Simulation summary

Calculations on K₃NbSe₄ (Pnma) with r2SCAN+rVV10 yield a shear elastic modulus of 8.5 GPa, an elastic modulus of 22.2 GPa, a Poisson ratio (ν) of 0.30, a volumetric mass density of 3.43 g/cc, a bulk modulus B of 18.8 GPa and a universal anisotropic index of 0.23.
With DFT-r2SCAN, we obtain for La₃PtGa₃ (C2/m) a shear elastic modulus of 15.2 GPa, an elastic modulus of 42.1 GPa, a Poisson ratio (ν) of 0.38, a volumetric mass density of 7.65 g/cc, a bulk modulus B of 59.6 GPa and a universal anisotropic index of 2.5.
With DFT-r2SCAN, we obtain for CaNbSi₂O₇ (C2) a shear elastic modulus of 62.3 GPa, an elastic modulus of 165 GPa, a Poisson ratio (ν) of 0.32, a volumetric mass density of 3.75 g/cc, a bulk modulus B of 151 GPa and a universal anisotropic index of 1.5.
With DFT-r2SCAN, we obtain for Mg₂CdS₃ (Fdd2) a shear elastic modulus of 19.7 GPa, an elastic modulus of 53.4 GPa, a Poisson ratio (ν) of 0.35, a volumetric mass density of 3.03 g/cc, a bulk modulus B of 59.8 GPa and a universal anisotropic index of 1.3.
Calculations on Pd8As2Te (C2/m) with DFT-r2SCAN yield a shear elastic modulus of 29.3 GPa, an elastic modulus of 82.0 GPa, a Poisson ratio (ν) of 0.40, a volumetric mass density of 10.6 g/cc, a bulk modulus B of 132 GPa and a universal anisotropic index of 1.7.
Calculations on delafossite AgRhO₂ with DFT-r2SCAN yield a shear elastic modulus of 39.2 GPa, an elastic modulus of 109 GPa, a Poisson ratio (ν) of 0.39, a volumetric mass density of 7.91 g/cc, a bulk modulus B of 160 GPa and a universal anisotropic index of 3.9.
With DFT-r2SCAN, we obtain for Y₁₂Pd₆Al (Im3̄) a shear elastic modulus of 24.4 GPa, an elastic modulus of 64.9 GPa, a Poisson ratio (ν) of 0.33, a volumetric mass density of 5.85 g/cc, a bulk modulus B of 62.8 GPa and a universal anisotropic index of 0.14.
Calculations on TiNb₁₁ (Cmmm) with DFT-r2SCAN yield a shear elastic modulus of 23.7 GPa, an elastic modulus of 68.0 GPa, a Poisson ratio (ν) of 0.43, a volumetric mass density of 8.25 g/cc, a bulk modulus B of 168 GPa and a universal anisotropic index of 3.0.
With DFT-r2SCAN, we obtain for Fe2CoPt5 (Pbam) a shear elastic modulus of 96.8 GPa, an elastic modulus of 255 GPa, a Poisson ratio (ν) of 0.32, a volumetric mass density of 16.8 g/cc, a bulk modulus B of 236 GPa and a universal anisotropic index of 0.55.
With r2SCAN+rVV10, we obtain for C₁₂H₁₂N₂O₄ (P1̄) a shear elastic modulus of 9.6 GPa, an elastic modulus of 24.8 GPa, a Poisson ratio (ν) of 0.30, a volumetric mass density of 1.53 g/cc, a bulk modulus B of 14.5 GPa and a universal anisotropic index of 7.7.
With r2SCAN+rVV10, we obtain for Rb2ZnTiS4 (Fddd) a shear elastic modulus of 10.4 GPa, an elastic modulus of 26.9 GPa, a Poisson ratio (ν) of 0.29, a volumetric mass density of 3.09 g/cc, a bulk modulus B of 19.8 GPa and a universal anisotropic index of 2.1.
With DFT-r2SCAN, we obtain for half-Heusler LuPtSb a shear elastic modulus of 56.4 GPa, an elastic modulus of 145 GPa, a Poisson ratio (ν) of 0.29, a volumetric mass density of 11.9 g/cc, a bulk modulus B of 115 GPa and a universal anisotropic index of 0.05.
With DFT-r2SCAN, we obtain for TiNbCo₂ (P4/mmm) a shear elastic modulus of 79.4 GPa, an elastic modulus of 207 GPa, a Poisson ratio (ν) of 0.31, a volumetric mass density of 7.68 g/cc, a bulk modulus B of 179 GPa and a universal anisotropic index of 0.03.
With DFT-r2SCAN, we obtain for SrNF (C2/m) a shear elastic modulus of 35.4 GPa, an elastic modulus of 90.8 GPa, a Poisson ratio (ν) of 0.28, a volumetric mass density of 4.21 g/cc, a bulk modulus B of 69.2 GPa and a universal anisotropic index of 0.32.
Calculations on Pt5InGe (P4/mmm) with DFT-r2SCAN yield a shear elastic modulus of 70.0 GPa, an elastic modulus of 189 GPa, a Poisson ratio (ν) of 0.35, a volumetric mass density of 16.9 g/cc, a bulk modulus B of 211 GPa and a universal anisotropic index of 0.40.
Calculations on MgCuZn (Imma) with DFT-r2SCAN yield a shear elastic modulus of 60.1 GPa, an elastic modulus of 148 GPa, a Poisson ratio (ν) of 0.23, a volumetric mass density of 5.71 g/cc, a bulk modulus B of 92.3 GPa and a universal anisotropic index of 0.10. Experiment gives MgCuZn (phase not stated) a bulk modulus of 58 GPa.
Calculations on La₂Cr₃O₁₂ (Fddd) with DFT-r2SCAN yield a shear elastic modulus of 19.6 GPa, an elastic modulus of 53.3 GPa, a Poisson ratio (ν) of 0.36, a volumetric mass density of 3.87 g/cc, a bulk modulus B of 58.8 GPa and a universal anisotropic index of 5.5.
With r2SCAN+rVV10, we obtain for Ba₂GaSbO (P2₁/m) a shear elastic modulus of 20.8 GPa, an elastic modulus of 52.7 GPa, a Poisson ratio (ν) of 0.27, a volumetric mass density of 5.36 g/cc, a bulk modulus B of 37.2 GPa and a universal anisotropic index of 0.95.
Calculations on IrPd₃Sn₄ (Pm) with DFT-r2SCAN yield a shear elastic modulus of 44.1 GPa, an elastic modulus of 118 GPa, a Poisson ratio (ν) of 0.34, a volumetric mass density of 10.6 g/cc, a bulk modulus B of 119 GPa and a universal anisotropic index of 2.2.
Calculations on η-carbide-type Ti₄Cu₂O with DFT-r2SCAN yield a shear elastic modulus of 86.9 GPa, an elastic modulus of 222 GPa, a Poisson ratio (ν) of 0.28, a volumetric mass density of 6.01 g/cc, a bulk modulus B of 166 GPa and a universal anisotropic index of 0.05.
Calculations on Y₂CuGa₂Ge (P6̄m2) with DFT-r2SCAN yield a shear elastic modulus of 57.3 GPa, an elastic modulus of 141 GPa, a Poisson ratio (ν) of 0.23, a volumetric mass density of 6.23 g/cc, a bulk modulus B of 84.0 GPa and a universal anisotropic index of 0.26.
With DFT-r2SCAN, we obtain for La₂Mg₄NiAu (Amm2) a shear elastic modulus of 26.4 GPa, an elastic modulus of 68.1 GPa, a Poisson ratio (ν) of 0.29, a volumetric mass density of 5.54 g/cc, a bulk modulus B of 53.9 GPa and a universal anisotropic index of 1.1.
With r2SCAN+U, we obtain for V₃OF₅ (C2/m) a shear elastic modulus of 42.4 GPa, an elastic modulus of 115 GPa, a Poisson ratio (ν) of 0.35, a volumetric mass density of 4.10 g/cc, a bulk modulus B of 126 GPa and a universal anisotropic index of 3.2.
Calculations on Cu₂MgO₄ (I4₁/amd) with DFT-r2SCAN yield a shear elastic modulus of 29.3 GPa, an elastic modulus of 78.7 GPa, a Poisson ratio (ν) of 0.34, a volumetric mass density of 4.55 g/cc, a bulk modulus B of 65.3 GPa and a universal anisotropic index of 8.5.